Calculations on CF₃COOH on the bare Cu₂O(111) surface (0.81 intact molecules per nm²) with rev-vdW-DF2//r2SCAN+rVV10 (remark: not checked against measurements; at best metastable, as a reacted form is lower in r2SCAN+rVV10) yield an energy of adsorption, negative when adsorption is favorable of -0.69 eV.

Calculations on an O atom (bonded to 2 In and 1 Zn; 3.36 Å from the defect) at interstitial H (charge +1; as a hydroxyl; nearest metals Ga at 2.4 Å, Zn at 2.5 Å, Ga at 3.1 Å, In at 3.2 Å and Zn at 3.7 Å) in amorphous In-Ga-Zn-O (In:Ga:Zn = 3:2:1) with HSE06 on r2SCAN geometries (remark: such values missed their lab check; a learned potential made the glass) yield a C_Q (e²qQ/h) of ¹⁷O of 2.73 MHz.

With r2SCAN+rVV10, we obtain for Al-doped tetragonal (P42/nmc) HfO₂ with Al on 12.5% of cation sites and compensating vacancies on 3.12% of O sites (lattice-matched to the polar phase's (111) plane under +2% biaxial strain, own minimum-energy orientation, cation disorder from a single Hf₂₈Al₄O₆₂ SQS) (remark: the tetragonal cell is distorted, and is tetragonal only on average) an effective number of nearest neighbors of Al of 4.5, an average length of bonds to Al of 1.829 angstrom, an effective number of nearest neighbors of Hf of 6.3, an average length of bonds to Hf of 2.120 angstrom, an effective number of nearest neighbors of O of 3.0 and an average length of bonds to O of 2.072 angstrom.

With r²SCAN, we obtain for the (Mg_Hf–Hᵢ) defect complex in m-HfO₂ (charge -1, atom: O with 1 H at 0.99 Å, 2 Hf at 2.13 to 2.23 Å and 1 Mg at 2.25 Å, 1.0 Å from the defect) a ground-state q_Bader(O) of -1.38 e and a defect-induced change in the Bader charge on oxygen of -0.09 e.

With r²SCAN, we obtain for the N dopant at the O site of amorphous In-Zn-O with cation ratio In:Zn = 1:2 (EF at the CBM, chemical potentials referenced to ½N₂ and ½O₂) (remark: a learned potential made the glass; not checked against measurements, and a related check on crystals missed) a σ(E_f) over sites, q = +1 of 0.35 eV and a σ(E_f) over sites, q = -1 of 0.27 eV.

Calculations on one Y atom on free-standing monolayer 1T-HfSe2 with one Se vacancy in the upper face (where it lands from above) with r2SCAN+rVV10 (remark: the spin state depends on the k-mesh) yield an Y magnetic moment (Hirshfeld) of 0.41 Bohr magnetons and a total spin moment M_tot of 3 Bohr magnetons.

Calculations on an O atom (bonded to 1 In, 1 Ga and 1 Zn; 3.32 Å from the defect) at interstitial H (charge +1; as a hydroxyl; nearest metals Ga at 2.3 Å, Zn at 2.4 Å, Ga at 2.5 Å, Zn at 2.7 Å and Ga at 2.9 Å) in amorphous In-Ga-Zn-O (In:Ga:Zn = 1:2:1) with r²SCAN (remark: not checked against measurements; a learned potential made the glass; without the cell's charged background, about 0.2 eV higher per unit of positive charge; with the core hole its sign may differ) yield an O 1s binding energy shift in the initial-state approximation, relative to the O mean in the pristine film of -0.27 eV and an initial-state ΔBE(O 1s) vs. the same atom without the defect of 0.13 eV.

With TASK on r2SCAN geometries, we obtain for InGaZnO4 (R3m) with Ge on 11.1% of the Ga sites (1.4×10²¹ cm⁻³) (crystal with Ga and Zn in separate layers, periodic array of neutral dopants, at the undoped r2SCAN lattice, no spin-orbit coupling) (remark: not checked against measurements) a free-electron-to-donor ratio n/ND of 1.

Calculations on one O atom captured by the Ti monovacancy in cubic N1 Ti1 (space group Fm3̄m) (vacancy creation plus O insertion beside 3 Ti and 4 N, H₂O dissociating to supply O and give off H₂, removed Ti at the pure element's chemical potential) with r²SCAN (remark: not checked against measurements) yield an energy of solution ΔE_sol (ZPE not included) of 6.73 eV and an E_sol (with ZPE) of 6.53 eV.

With HSE06 on r2SCAN geometries, we obtain for 3C-SiC (space group F-43m) doped with 3.0×10²¹ cm⁻³ B occupying 6.25% of the C sites (periodic neutral impurities, r2SCAN lattice of the undoped host, spin-orbit coupling neglected) (remark: this method missed its lab check) a theoretical Δ(EC − EV) on doping for the host-like band edges of -0.437 eV.

Calculations on the reaction C2H5* → CH3* + CH2* on Al/Sc-terminated Al3Sc(111) with harmonic transition-state theory on RPBE//rev-vdW-DF2 yield a log₁₀ of the forward rate constant kf (s⁻¹) at 200 °C of -5.1, a log₁₀ of the forward rate constant kf (s⁻¹) at 300 °C of -1.8, a log₁₀ of the forward rate constant kf (s⁻¹) at 400 °C of 0.5 and a base-10 logarithm of the per-site reverse rate constant in s⁻¹ at 300 °C and unit coverages of -3.8.

With r2SCAN-D4/SMD//B3LYP-D4, we obtain for aqueous-phase scission of the gallium–oxygen bond in Ga(OH)₂(H₂O)-OGa(OH)₂(H₂O) (a molecular model for Ga₂O₃) by HBr (route starting with metal binding of the new group, in 1 M pre-associated etchant with 3 extra explicit solvent waters) (remark: this method missed its lab check; the change with temperature is unreliable; the metal has fewer neighbors than in many solids, so may react far more easily than its film; the metal may hold too few waters; ωB97M-V's barriers on metals are below measured ones; forms with a further bridge, which can be much lower, were left out) a decadic logarithm of the Eyring–Polanyi rate per bond in s⁻¹ at 80 °C with the pre-formed etchant complex at 1 mol dm⁻³ of 7.5.

With PBEsol ΔSCF on r2SCAN+rVV10 geometries, we obtain for an S atom (bonded to C, and to Si and Ni of the surface) of intact adsorbed COS on pristine (010) facet of Pnma NiSi (smallest lattice constant b) (at a coverage of 0.89/nm²) (remark: its lab check passed, but had no case like this; the thin slab distorts; the surface is metastable, as it has a lower form) a binding energy of the S 2p3/2 photoemission line (zero at the Fermi level, calibrated using one measured line) of 162.42 eV.

With HSE06 + transition-state theory with r2SCAN prefactors, we obtain for interstitial hydrogen in amorphous indium gallium oxide (In:Ga = 1:1) (sample #5, 180 atoms) (remark: a learned potential made the glass; the activation energy is too high, to judge by measurements) a log₁₀(D / cm² s⁻¹) in charge state +1 at 100 °C of -18.9, a log₁₀(D / cm² s⁻¹) in charge state +1 at 200 °C of -15.1, a log₁₀(D / cm² s⁻¹) in charge state +1 at 300 °C of -12.6 and a log₁₀(D / cm² s⁻¹) in charge state +1 at 400 °C of -10.8.

With ωB97M-V//ωB97X-D3(BJ), we obtain for gaseous Ni(dmamp)2⁻ (anion of: bis(1-dimethylamino-2-methyl-2-propoxo)nickel) a ground state multiplicity M of 2.

Calculations on the gas-phase silylation TiBr4 + SiH4 → Ti(SiH3)Br3 + HBr with ωB97M-V//ωB97X-D3(BJ) yield a quantum tunnelling correction factor at 100 °C from the Eckart model for the highest transition state of 1.1, a quantum tunnelling correction factor at 200 °C from the Eckart model for the highest transition state of 1.1, a quantum tunnelling correction factor at 300 °C from the Eckart model for the highest transition state of 1 and a quantum tunnelling correction factor at 400 °C from the Eckart model for the highest transition state of 1.